First-principles data

HSE06 on r2SCAN geometries run on amorphous In-Ga-Zn-O (In:Ga:Zn = 5:1:3), In atom (bonded to 5 O at 2.08 to 2.24 Å) (the higher in coupling of 2 such), defect-free, quenched sample 2 (remark: such values missed their lab check, which had only other elements; a learned potential made the glass) finished: indium-115 quadrupolar coupling C_Q = -197 MHz
r2SCAN+rVV10 run on amorphous SiO2 with 4.1 OH per nm², band of the Si-O stretch of OH bonded to Si (mixed with the motion of the slab's own bonds; bend of OH bonded to Si; the lower in wavenumber of 2 such; 3 modes per cell) at the reacting site after the step O-H* + HfCl4 → O-HfCl3* + HCl, 1.5 nm² cell (remark: not checked against measurements; one small patch, and a learned potential made the glass; the product may have lower forms) finished: surface-normal component of the infrared intensity per cell = 65 km/mol
r²SCAN run on α-Ga2O3, S-on-O substitution (remark: this charge state isn't settled) finished: local magnetic moment on the S atom in charge state +5, within its PAW sphere = 0.38 μ_B
rev-vdW-DF2 run on atomic H on the Si-terminated CoSi2(111) surface, the most weakly bound atom of an adsorbed layer of 10.1 H atoms/nm² (5 per cell), with the others left on the surface, most stable site finished: maximum displacement d_max of any host atom in response to all H in the supercell = 0.13 angstrom, elastic energy stored in the cell's host lattice by all its hydrogen atoms = 0.40 eV
HSE run on rutile SnO2 (P4_2/mnm, No. 136), Mg-on-Sn substitution, in its lowest form at each charge (remark: the supercell may bias an open shell's anisotropy; not checked against measurements) finished: ε(0/-1) − E_VBM at ΔV/V = -1.5% (hydrostatic) = 0.937 eV, ε(0/-1) − E_VBM at ΔV/V = +1.5% (hydrostatic) = 0.952 eV, (0/-1) charge transition level above the VBM at -2% biaxial strain in the (001) plane = 0.927 eV, (0/-1) charge transition level above the VBM at +2% biaxial strain in the (001) plane = 0.966 eV, ε(0/-1) − E_VBM under [100] uniaxial stress at -1% strain = 0.946 eV, ε(0/-1) − E_VBM under [100] uniaxial stress at +1% strain = 0.949 eV
r²SCAN run on ZrO2 (polar orthorhombic, No. 29) doped with Y and Nb on 6.25% and 6.25% of the cation sites respectively, (001) film at 0% biaxial strain, one quasi-random Zr28Y2Nb2O64 cell, lowest unconstrained path found for polarization reversal in 32 formula units (remark: not checked against measurements) finished: switching barrier E_b = 26.8 meV per formula unit
r2SCAN+rVV10 run on slab model of the monoclinic ZrO2 (-111) surface (P21/c, free-standing, 5 cation layers), with 4 HF taken up on each face per 44 Å² cell (remark: not checked against measurements) finished: surface energy γ (mean of both faces, relative to the crystal and free HF at 0 K) = -1.1 J/m2, relative energy ΔE taking the bulk m-phase (P21/c) and isolated HF at 0 K as zero = -291.4 meV per cation, ΔE_ads per HF vs. the bare slab (exothermic if negative) = -1.672 eV
r2SCAN+rVV10 on rescaled rev-vdW-DF2 geometries run on Si-terminated C54-TiSi2(111) with one outermost-layer Si atom replaced by Zn, axes a < b < c (remark: the same calculation in rev-vdW-DF2 missed its lab check on pure metals; the clean surface is partly reconstructed) finished: substitution energy E_sub (Zn on the Si site, elemental solid reference states) = 0.59 eV, energy of segregation from the corresponding site 4.4 Å deep to this site (negative if favorable) = -0.26 eV
binary-encounter-Bethe (BEB) theory on Hartree-Fock orbitals with an ωB97M-V threshold run on gaseous Zr(OiPr)4, name: tetraisopropoxozirconium (remark: not checked against measurements; Hartree-Fock's electronic state may differ from DFT's) finished: electron-impact ionization rate constant (Maxwellian EEDF, T_e = 2 eV) = 6.8e-16 m³/s, electron-impact ionization rate constant (Maxwellian EEDF, T_e = 3 eV) = 6.1e-15 m³/s, electron-impact ionization rate constant (Maxwellian EEDF, T_e = 5 eV) = 4.4e-14 m³/s, electron-impact ionization rate constant (Maxwellian EEDF, T_e = 10 eV) = 2.5e-13 m³/s
r2SCAN + Boltzmann transport with a constant mean free path run on WRh3 (P63/mmc), r2SCAN structure (remark: this method missed its lab check) finished: Hall carrier density at 295 K from the absolute value of the average Hall coefficient = 5.47 ×10²² cm⁻³, Hall mobility per nanometre of carrier mean free path (T = 295 K) = 1.12 cm² V⁻¹ s⁻¹
HSE run on Mg on B's site in free-standing monolayer h-BN (remark: depends on the cell's size; not checked against measurements) finished: formation energy when neutral (from hcp Mg and α-B) = 6.17 eV
transition-state theory on rev-vdW-DF2//r2SCAN+rVV10 run on Cu2O(100) with 5.6 bridging OH/nm² (model of native copper oxide), reaction [C4H9O3P]H* + Ru(EtCp)2 → [C4H9O3P]Ru(EtCp)* + EtCpH (Ru(EtCp)2 = bis(ethylcyclopentadienyl)ruthenium) at a full inhibitor layer of butylphosphonic acid (bound by BuPO3H2 + OH* → PC4H10O3* + H2O; 5.6 per nm²), 1.43 nm² cell, gas at 10 Pa (remark: not checked against measurements; a surface atom is drawn up, over an unknown barrier; from a constrained structure, not a true saddle; with estimated vibrations) finished: log10 of the reaction probability per impingement at T = 250 °C = -80.7
r2SCAN+rVV10//rev-vdW-DF2 run on the reaction Al(CH3)2* + RuCl2(CO)3* → Al(CH3)2Cl* + RuCl(CO)3* on Al-terminated RuAl(100) (remark: the same calculation in rev-vdW-DF2 missed its lab check; close to its periodic image, so may depend on the cell's size; no saddle, as the path falls straight to the products; the top lies below the separated reactants or products) finished: peak energy of the proposed reaction pathway with respect to the separately adsorbed reactants = -0.05 eV
r2SCAN+rVV10 run on amorphous Ta2O5 with 4.7 OH per 100 Å² of surface, ethanol adsorbed, 1.27 nm² cell (remark: one patch of a glass that a learned potential made; the slab has a lower form) finished: adsorption-induced change in cell dipole moment, positive with the positive end outward = -0.05 e Å, zero-point energy (ZPE) contribution to the adsorption energy = 0.07 eV, harmonic adsorption entropy at 250 °C and 1 bar = -168 J/(mol K)
PBE0-D3(BJ)//ωB97X-D3(BJ) run on gas-phase dissociation TeHPh → TeH + Ph (remark: not checked against measurements) finished: ΔE_diss(0 K) = 2.63 eV
r2SCAN-D4/SMD//B3LYP-D4 with no outer waters run on aqueous conversion of [Ta(C2H4O2)(OH)3(H2O)] (distorted octahedral, singlet, ligand bound by 2 alcohol O) to [Ta(C2H5O2)(OH)4(H2O)] (octahedral, singlet, ligand bound by 1 alcohol O, protonated at alcohol O), balanced by liquid water; ligand, in any protonation state: ethylene glycol (remark: not checked against measurements) finished: ΔG° at 25 °C = 13.4 kJ/mol
scalar-relativistic ωB97M-V run on pair of neutral La and Ir atoms in vacuum, lowest electronic state found, relative to the separate atoms (remark: not checked against measurements) finished: interaction energy at a separation of 0.4 Å = 9053.5 eV, interaction energy at a separation of 0.45 Å = 6310.4 eV, interaction energy at a separation of 0.5 Å = 4549.0 eV, interaction energy at a separation of 0.6 Å = 2507.1 eV, interaction energy at a separation of 0.7 Å = 1433.3 eV, interaction energy at a separation of 0.8 Å = 855.2 eV
PBE0-D3(BJ)//ωB97X-D3(BJ) run on the gas-phase dissociative electron attachment e⁻ + GaClI2 → GaClI⁻ + I (remark: not checked against measurements) finished: thermodynamic threshold energy at 0 K = -0.21 eV
RPBE//rev-vdW-DF2 run on reaction HCl* → Cl* + H* on Si-terminated tetragonal MoSi2(112) precovered with 4.8 Cl per nm², 1.24 nm² cell (remark: the surface itself rearranges; the layer rearranges into a higher form than its reference, and a lower one may exist; the reactant is unbound in this method, so this means little) finished: forward activation barrier from the adsorbed reactant = 0.78 eV
r2SCAN+rVV10 run on Pca2_1 Hf0.5Zr0.5O2 (011) slab in vacuum (8 cation layers), polar axis c, Hf and Zr in alternate planes, with 1 HCl taken up on each face per 37 Å² cell (remark: not checked against measurements) finished: total energy of the corresponding bulk phase relative to the bulk m-phase (P21/c) = 38.7 meV per cation
rev-vdW-DF2//r2SCAN+rVV10 run on EtCOOH adsorbed on amorphous HfO2 with 6.7 OH per nm², coverage 0.84 per nm², intact (remark: not checked against measurements; one small patch, and a learned potential made the glass) finished: E_ad (negative values indicate attraction to the surface) = -1.26 eV
ωB97X-D3(BJ) run on gaseous SiCl(OH)⁺, doublet, cation of: chloro(hydroxo)silicon finished: silicon–chlorine distance = 1.958 angstrom, silicon–oxygen distance = 1.576 angstrom, angle subtended at Si by Cl and O = 118 deg
rev-vdW-DF2 run on Al_Ni substitutional defect 4.4 Å beneath the Ni-terminated (100) surface of δ-Ni2Si, axes b < a < c (remark: this method missed its lab check on pure metals; the clean slab may be magnetic) finished: substitution energy of Al for Ni relative to solid Al and ferromagnetic bulk Ni = 0.65 eV
HSE06 on r2SCAN geometries run on amorphous InGaZnO4, O atom (bonded to 1 In, 1 Ga and 1 Zn; 3.53 Å from the defect) at interstitial H (charge -1; as H on metal; nearest metals Zn at 1.6 Å, Zn at 1.8 Å, In at 2.7 Å, In at 2.7 Å and Zn at 3.2 Å) (remark: such values missed their lab check; a learned potential made the glass; usually not the lowest form at this charge; includes a lasting rearrangement of the glass; the sign means little, as η is near 1) finished: electric quadrupole coupling constant C_Q of the O-17 nucleus = 4.25 MHz